| compound | case | theory | remark | quadrupole coupling C_Q of ¹⁷O [MHz] | field-gradient asymmetry η |
|---|---|---|---|---|---|
| low-density a-InGaZnO₄ (ρ = 5.24 g/cm³) | O atom (bonded to 2 Ga and 1 Zn at 1.81 to 2.00 Å), defect-free, quenched sample 8 | r2SCAN | such values missed their lab check; a learned potential made the glass | 5.33 | 0.64 |